Mo3Al5 (Cmmm); HSE06; N(E) within ~0.2 eV of E$_F$ 0.475 states/eV per atom
Ge$_5$C (I$\bar{4}$m2); PBEsol; N(E) within ~0.2 eV of E$_F$ 0.114 states/eV per atom
Zn$_4$HfAg (P6/mmm); PBEsol; N(E) within ~0.2 eV of E$_F$ 0.389 states/eV per atom; Hill shear modulus 50.41 GPa; E$_{VRH}$ 131.4 GPa; elastic stiffness c11 210.2 GPa; elastic stiffness c12 75.75 GPa; elastic stiffness c13 64.18 GPa
HfTa2N (P4/nmm), at 6 GPa; HSE06; N(E) within ~0.2 eV of E$_F$ 0.451 states/eV per atom
rock-salt GaTe (Fm-3m), +4.5% shear strain between [001] and [110]; HSE06; N(E) within ~0.2 eV of E$_F$ 0.390 states/eV per atom; average v$_F$ 11.39 10⁵ m/s; ΔE vs. the undeformed cell -0.487 meV per atom; σ$_{shear}$ 0.170 GPa
Ir$_3$Mg (Imm2), (001) biaxial strain, ε = -0.75%; r2SCAN; N(E) within ~0.2 eV of E$_F$ 0.438 states/eV per atom; average v$_F$ 5.922 10⁵ m/s; ΔE vs. the undeformed cell 2.571 meV per atom; direction-averaged in-plane stress σ$_{ip}$ (positive for tension) -3.906 GPa
Mo$_3$N$_2$ (R$\bar{3}$c); r2SCAN; N(E) within ~0.2 eV of E$_F$ 0.555 states/eV per atom
AuV$_2$Ti (F$\bar{4}$3m); PBEsol; N(E) within ~0.2 eV of E$_F$ 1.256 states/eV per atom; average v$_F$ 2.196 10⁵ m/s; Hill shear modulus 42.92 GPa; E$_{VRH}$ 119.4 GPa; elastic stiffness c11 240.0 GPa; elastic stiffness c12 154.8 GPa